{"compound": "MgCd₂Zn₃Te₆", "space_group": "Cm", "system": "(010) in-plane biaxial strain of -0.75%", "method": "PBEsol", "me* [m₀]": 0.09}
{"compound": "TeSO₄", "space_group": "C2/c", "system": "at 8 GPa", "method": "HSE06+BSE", "ground-state direct-exciton binding energy [eV]": 1.161, "E_opt (first bright exciton) [eV]": 2.774, "n at 589 nm including e–h interaction": 2.293}
{"compound": "SrAgBi", "space_group": "P6̄m2", "method": "r2SCAN", "mass density [g cm⁻³]": 7.188, "mean nearest-neighbor separation [Å]": 3.071, "unit-cell edge length a [Å]": 4.844, "lattice parameter c [Å]": 4.597, "Ag-site bond length averaged over the 3 nearest neighbours [Å]": 2.797}
{"compound": "W₄S₆TeSe", "space_group": "Pm", "method": "r2SCAN+rVV10", "remark": "doubtful: it includes the strain energy of another functional's geometry", "enthalpy of formation [eV per atom]": -0.78}